zinc-blende GaAs (F-43m), interstitial Pt, charge +1, spin 1/2, about C1 symmetry, nucleus: As with 4 Ga at 2.46 to 2.54 Å and 1 Pt at 2.62 Å, 4.28 Å from the atom with the most spin; hybrid DFT (HSE06) (remark: the isotropic part lacks core polarization; in a test radical the isotropic part was over 25% off the all-electron value); ⁷⁵As isotropic hyperfine coupling constant a_iso: 0.06 MHz; axial hyperfine interaction parameter b for ⁷⁵As (where A∥ = a + 2b): 17.6 MHz
near-interface oxygen vacancy in a-La2O3/a-HfO2, 3-coordinated site (all Hf) in amorphous HfO2, 3.2 Å away from interface 2; HISS (remark: one site in one model; shallow levels aren't counted; a lower structure may be missing); stable charge state at the VBM of amorphous La2O3: 2 e; stable charge state with the Fermi level at the conduction band minimum of a-La2O3: -2 e
tantalum nitride (TaN) (P-62m, no. 189), iridium impurity atoms dissolved, chemical potentials bounded by the elemental phases or spontaneous vacancy formation, competing compounds not considered; DFT (r2SCAN) (remark: not checked against measurements; may not be converged with the cell's size; this route is in doubt); activation energy for interstitial diffusion at equilibrium under Ta-rich conditions, referenced to the most stable site: 7.05 eV; activation energy for interstitial diffusion at equilibrium under N-rich conditions, referenced to the most stable site: 9.74 eV
aqueous-phase oxidation of GeH2(OH)-SGeH3 (a model cluster for GeS2) with H2O2 at the Ge-S bond, stepwise oxidation mechanism, 3 additional explicit waters, etchant concentration 1 mol/L; LC-ωPBE-D3(BJ)/SMD//B3LYP-D4 (remark: this method missed its lab check; the change with temperature is unreliable; B3LYP-D4 and ωB97M-V disagree, so the saddle may be misplaced); log10 of the Eyring rate constant per bond (s⁻¹) at 80 °C and 1 M etchant: -15.8
polar orthorhombic (Pca21) HfO2 with N on 3.12% of the anion sites and compensating vacancies on 1.56% of the O sites, clamped to the polar phase's (001) plane at -2% biaxial strain, in its own lowest orientation, Hf32O61N2 cell; HSE06 on r2SCAN+rVV10 geometries (remark: not checked against measurements); shift of the highest occupied level from its position in the polar Pca2_1 film, using anion alignment: -0.04 eV; conduction-band offset relative to the polar Pca21 film (anion-aligned): -0.03 eV
a single Co adatom on one layer of pseudomorphic Cu on Ir(111); transition-state theory on r2SCAN+rVV10 (remark: not checked against measurements; the added element's arrangement is assumed); k_hop per path along the easiest direction (T = 25 °C): 9.8e+10 s⁻¹
amorphous HfO2 surface with an OH density of 6.7 nm⁻², reaction O-H* + ZnEt2 → O-ZnEt* + C2H6 (first ligand exchange), lateral cell area of 1.19 nm²; rev-vdW-DF2//r2SCAN+rVV10 (remark: not checked against measurements; one patch of a glass that a learned potential made); adsorption energy before reaction (negative if bound): -0.75 eV; energy of the separated products relative to the separated reactants: -1.64 eV; reaction energy at the most stable site found, from separated reactants to separated products: -1.72 eV; reaction energy from separated reactants to adsorbed products, before desorption: -1.87 eV; desorption energy of the gas-phase product: 0.23 eV
amorphous GeSe, reaction Ge-Se + H2 → Ge-H + H-Se of one molecule with one Ge-Se bond, mean over 3 typical bonds; r2SCAN on r2SCAN+rVV10 geometries (remark: barely checked against measurements; a learned potential made the glass; probably about 0.2 eV too low, to judge by coupled cluster on molecules; many such bonds gave no path; at some sites the attacked bond doesn't fully break; at some sites it includes a lasting rearrangement of the glass); ΔE‡ (relative to the separated gas molecule and glass): 1.96 eV
Zr impurity diffusion in bulk bcc-Mo; DFT (PBEsol) (remark: the same calculation in r2SCAN missed its lab check); energy of substitutional Zr above the most favourable Zr configuration there: 0.00 eV; energy of the Zr–vacancy pair on the Mo lattice sites above the Zr ground-state configuration there: 2.82 eV
Ti2CN (I41/amd), interstitial Be, an ordered alloy; DFT (r2SCAN) (remark: not checked against measurements); dissolution energy of Be, referenced to bulk Be: 3.47 eV
Ga2O3 with an amorphous structure, H atom (neighbours Ga at 1.62 Å (which has 4 O), Ga at 1.78 Å (3 O); nearest O at 2.40 and 2.46 Å; H at 2.18 Å) at an O vacancy holding two H (charge 0; as two H on metals; the missing O was bonded to 3 Ga; nearest metals Ga at 1.6 Å, Ga at 2.0 Å, Ga at 2.1 Å, Ga at 3.0 Å and Ga at 3.6 Å); DFT (r2SCAN) (remark: such values missed their lab check, which had only other elements; a learned potential made the glass); C_Q (e²qQ/h) of ²H: 0.078 MHz; EFG asymmetry parameter η: 0.25
amorphous In-Ga-O with In:Ga = 2:1, O atom (neighbours Ga at 1.89 Å (which has 5 O), Ga at 1.98 Å (5 O), In at 2.12 Å (5 O)), defect-free, melt-quenched sample 6, broadened by 1 eV, energy scale aligned to the experimental peak of ZnO; r2SCAN with a full core hole (remark: such values missed their lab check; a learned potential made the glass); X-ray absorption onset E_onset at the O K edge (0.25 Mb criterion): 532.31 eV; center of gravity of the O K-edge absorption from 528 to 548 eV: 538.63 eV; O K-edge XANES peak energy (peak 1 of 2): 534.1 eV; photon energy of O K-edge absorption peak 2 of 2: 538.3 eV
slab model of the monoclinic Hf0.5Zr0.5O2 (001) surface (P21/c, free-standing, 6 cation layers), 2×1 lateral cell, Hf and Zr alternating plane by plane, bare surfaces, 1 Ba on Hf sites and 1 O vacancy per 53 Å² cell, dopants in the middle layers; PBEsol on r2SCAN+rVV10 geometries (remark: not checked against measurements); solution energy per Ba from rock-salt (B1) BaO, precipitating monoclinic HfO2: 1.356 eV per Ba
zinc selenide (ZnSe), point defect Fe_Zn, most stable geometry for each charge state; hybrid DFT (HSE06) (remark: a doubtful electronic state; it may have changed its form; not checked against measurements); ε(+1/0) − E_VBM at +2% biaxial (001) strain: 0.216 eV
HF-induced splitting of SiF3-Ge(GeH3)3 (SiGe model cluster) at its Si–Ge bond under aqueous conditions, 3 additional explicit water molecules, 1 M etchant, associative mechanism; r2SCAN-D4/SMD//B3LYP-D4 (remark: this method missed its lab check; B3LYP-D4 and ωB97M-V disagree, so the saddle may be misplaced; a lower path may exist; ωB97M-V's barriers for Ge and SiGe are far above those from measured etch rates); overall free-energy barrier ΔG‡ (25 °C, largest climb from the reactants or any earlier minimum): 63.8 kJ/mol; log10 of the Eyring rate constant per bond (s⁻¹) at 25 °C and 1 M etchant: 1.6
interstitial Ni atom in hydrogenated amorphous silicon containing 10 at.% hydrogen, net charge -1, mean of per-cell minimum-energy sites; DFT (r2SCAN) (remark: this method missed its lab check; a learned potential made the glass); nearest-neighbor distance of Ni: 2.01 angstrom
aqueous Si-Si bond cleavage of Si(OH)F-Si by HF2⁻ plus NH4⁺, ten-atom silicon cage capped with H, edge site, as on the (100) face (cluster model), extra explicit H2O: 3, etchant: 1 mol/L, preassociated, mechanism: associative; ωB97M-V/SMD//B3LYP-D4 (remark: this method missed its lab check; the change with temperature is unreliable); overall free-energy barrier ΔG‡ (80 °C, largest climb from the reactants or any earlier minimum): 52.9 kJ/mol; log10 of the Eyring rate constant per bond (s⁻¹) at 80 °C and 1 M preassociated etchant: 5.0
C-type yttrium oxide, Al_Y–N_O, charge +2, spin 1/2, on the Y site with 6 O at a mean 2.28 Å, about C1 symmetry, nucleus: O with 1 N at 1.39 Å and 3 Y at 2.27 to 2.54 Å, 1.39 Å from the atom with the most spin; hybrid DFT (HSE06); smallest-magnitude principal value of the ¹⁷O hyperfine tensor: 12.4 MHz; ¹⁷O HFC principal value A_ii (second largest in magnitude): 16.1 MHz; largest-magnitude principal value of the ¹⁷O hyperfine tensor: -82.9 MHz; core contribution to the ¹⁷O Fermi contact term: 25.2 MHz
α-cristobalite SiO2(101) surface with 4.9 single silanol groups per nm², band of the symmetric C-H stretch of CH3 bonded to N (6 modes per cell) at the reacting site after the step Ge-O-H* + Hf(NMe2)4 → Ge-O-Hf(NMe2)3* + HNMe2 (earlier: GeCl4 binds at O-H and loses Cl as HCl, then H2O replaces the grafted group's Cl with OH, releasing HCl (three times)), A_cell = 1.6 nm²; r2SCAN+rVV10 (remark: not checked against measurements; the product may have lower forms); IR intensity per cell from the dynamic dipole normal to the surface: 160 km/mol
Al7BN8 (Cm, no. 8), point defect C_i, chemically ordered alloy; hybrid DFT (HSE06) (remark: a lower state may be missing; a charge may not be stable; the host's gap may be too narrow; this method missed its lab check); (2+/+) thermodynamic transition level above the valence band edge: 2.44 eV; (2+/+) thermodynamic transition level below the conduction band edge: 2.60 eV; (+/0) thermodynamic transition level above the valence band edge: 2.66 eV; (+/0) thermodynamic transition level below the conduction band edge: 2.38 eV
the reaction MoH2Cp2(g) + 3 SiH3Cl(g) → MoSi2(s) + cyclo[CH(SiCl3)CHCHCHCH](g) + CpH(g) + 5 H2(g); ωB97M-V with measured sublimation enthalpies and rev-vdW-DF2's formation energy of the solid (remark: this method missed its lab check); heat of reaction at 298 K (ΔH): -2.48 eV
β-Si3N4(0001) surface with 6.0 NH2 and 6.0 NH groups per nm², Ni atom (in C5H5Ni; bonded to 2 C, and to 3 N of the surface) of the adsorbed product of the step N-H* + NiCp2 → N-Ni(C5H5)* + CpH, at a coverage of 0.67/nm²; PBEsol ΔSCF on r2SCAN+rVV10 geometries (remark: not checked against measurements; the product may have lower forms; less sure, as electrons probably drifted into a level that the hole pulls down; functionals disagree widely; less sure for a transition metal in a compound); XPS chemical shift of Ni 2p3/2 vs. Ni bonded to 4 C in Ni(CO)4(g): -4.94 eV
a shorted capacitor of polar (Pca21) Hf0.5Zr0.5O2 (001) between Ti-ended TiN(111) electrodes, 8 cation planes thick, ordered alloy, rock-salt TiN strained to fit the film, abrupt single-domain model, polarization counted from cubic fluorite, with 1/2 O removed and 1/2 N added for each outermost cation at its top interface, polarized toward the top interface; r2SCAN+rVV10 (remark: not checked against measurements; the film became distorted at an interface); out-of-plane electric field E_z inside the film (negative if antiparallel to P): -2.6 MV/cm
aluminum nitride (AlN), Ga_Al–Y_Al, charge +1, spin 1/2, about C1 symmetry, nucleus: Al with 4 N at 1.85 to 1.91 Å, 1.91 Å from the atom with the most spin; PBEsol on HSE06 geometries; e²qQ/h of ²⁷Al: 6.07 MHz; spin-up minus spin-down electron count in the atom's Voronoi cell: -0.001 electrons
O vacancy near the interface of Al2O3/SiO2 on the Si(001) substrate, 1.4 Å into amorphous SiO2 from interface 4, the lower (001) face of Si against SiO2, site bonded to 2 Si; hybrid DFT (HSE06) (remark: one site in one model; this method missed its lab check); isotropic 29Si hyperfine splitting constant of the atom bearing the most spin density, in the -1 charge state: -869.4 MHz
amorphous multicomponent oxide with In, Ga and Zn cations in a mole ratio of 2:1:1, O atom (neighbours Ga at 1.86 Å (which has 4 O), Ga at 1.90 Å (3 O), Zn at 1.99 Å (4 O); 3.15 Å from the defect) at an O vacancy with one H 2.6 Å away (charge -1; as H on metal; the missing O was bonded to 1 In, 1 Ga and 2 Zn; the metals nearest to the vacant site are Ga at 1.6 Å, In at 1.7 Å, Zn at 2.2 Å, Zn at 2.3 Å and Zn at 3.6 Å); DFT (r2SCAN) (remark: such values missed their lab check; a learned potential made the glass; metals trap two of the electrons, and in HSE06 such forms are almost never as stable as charge +1); ¹⁷O quadrupole coupling C_Q (eQV_zz/h): 4.94 MHz; EFG asymmetry parameter η: 0.32
thermal ALD of NiAl on Al-terminated NiAl(100) from Ni(CH2CHCH2)2, then Al(N(CH3)2)3, then H2, doses: 10 Pa for 2 s then 100 Pa for 10 s then 100 Pa for 10 s, with 5 s purges; a mean-field microkinetic model on rev-vdW-DF2 (worse than guessing on published processes) (remark: this model missed its lab check; growth from the precursor alone may be false; the model has no sink for the precursor's carbon, so any that stays limits growth; no growth of NiAl, with solid C favoured; that may be false, as this functional puts deposition too far uphill); net Al GPC at 100 °C: 0.00 atoms/nm²; net Ni GPC at 100 °C: 0.00 atoms/nm²; net Al GPC at 300 °C: 0.00 atoms/nm²; net Ni GPC at 300 °C: 0.00 atoms/nm²
XeF2 adsorbed on the hydroxylated bixbyite In2O3 (111) surface (3.4 bridging OH nm⁻²), molecular adsorption, coverage 0.56 nm⁻²; r2SCAN+rVV10 (remark: at best metastable, as a reacted form is lower in r2SCAN+rVV10); surface distortion energy: 0.07 eV; adsorbate preparation energy: 0.03 eV; ΔE_int of the deformed adsorbate and slab: -0.84 eV; non-local van der Waals contribution to the adsorption energy: -0.26 eV; change in zero-point energy upon adsorption: 0.02 eV; top harmonic vibrational wavenumber of the adsorbate: 506 cm^-1
clean cation-polar (A) InP(111)-2×2 surface, neutral C atom on P's site, lateral cell area of 1.80 nm²; RPBE//r2SCAN+rVV10 (remark: r2SCAN+rVV10 missed its lab check; a carrier lies partly on the slab's underside; its electronic state is in doubt); segregation energy from the sixth atomic layer to the second atomic layer (a fourfold site), negative if favourable: 0.02 eV
amorphous In-Zn-O with In:Zn = 1:1, In atom (bonded to 6 O; 3.64 Å from the defect) at an O vacancy holding one H (charge +1; as H on metal; the missing O was bonded to 2 In and 2 Zn; nearest metals Zn at 1.9 Å, In at 2.1 Å, Zn at 2.6 Å, In at 3.0 Å and In at 3.6 Å); HSE06 on r2SCAN geometries (remark: such values missed their lab check, which had only other elements; a learned potential made the glass); ¹¹⁵In quadrupolar coupling constant C_Q: 61 MHz
ordered Hf0.5Zr0.5O2 (Pc, no. 7), F_O–Sr_Hf, polar orthorhombic phase, Hf and Zr in alternate (001) planes, charge 0, spin 1/2, on the O site with 2 Hf and 1 Zr at a mean 2.11 Å, about C1 symmetry, nucleus: O with 1 Hf at 2.01 Å, 1 Zr at 2.14 Å, 1 O at 2.26 Å and 1 Sr at 2.52 Å, 2.26 Å from the atom with the most spin; hybrid DFT (HSE06) (remark: this charge is never the stable one; the defect's images may have set the spin's place); smallest-magnitude principal value of the ¹⁷O hyperfine tensor: 22.6 MHz; ¹⁷O HFC principal value A_ii (second largest in magnitude): 24.0 MHz; largest-magnitude principal value of the ¹⁷O hyperfine tensor: -196 MHz; core contribution to the ¹⁷O Fermi contact term: 63.1 MHz
the reaction CHNH2* → CNH2* + H* on Al-terminated D023-ZrAl3(110); harmonic transition-state theory on r2SCAN+rVV10//rev-vdW-DF2 (remark: the same calculation in rev-vdW-DF2 missed its lab check on barriers); log10 of the forward rate constant in s⁻¹ at 200 °C: 4.4; log10 of the forward rate constant in s⁻¹ at 300 °C: 5.9; log10 of the forward rate constant in s⁻¹ at 400 °C: 7.0; log10 of the reverse rate constant in s⁻¹ at 300 °C, per site at unit coverages: 6.3